{"compound": "aqueous conversion of [La(HO2)2(H2O)5]⁺ (distorted tricapped trigonal prismatic, singlet, ligand bound by 2 O and 2 OH, protonated at coordinated O ×2) to [La(HO2)2(H2O)4]⁺ (dodecahedral, singlet, ligand bound by 2 O and 2 OH, protonated at coordinated O ×2)", "system": "balanced by liquid water; ligand, in any protonation state: peroxide", "method": "r2SCAN-D4/SMD//B3LYP-D4 with no outer waters", "remark": "not checked against measurements", "standard Gibbs energy change (ΔG°, 25 °C) [kJ mol⁻¹]": -2.2}
{"compound": "nitrogen substituting for oxygen in amorphous indium gallium oxide with In:Ga = 2:1", "system": "O site, d(Ga–O) = 1.86, 1.94 Å and d(In–O) = 2.26 Å in the defect-free cell", "method": "HSE06 (relaxed in HSE06)", "remark": "a learned potential made the glass; not checked against measurements, and a related check on crystals missed; the RPA puts such levels lower in energy; one site in one model", "charge-state transition level (+1/−1) under the CBM [eV]": 0.52}